Simulation summary

| crystal | symmetry | theory | optical constant k of the film at 365 nm | film n at 365 nm |
|---|---|---|---|---|
| Nb8Mo6O7 | P4/mmm | r2SCAN, with independent particles | 2.66 | 2.86 |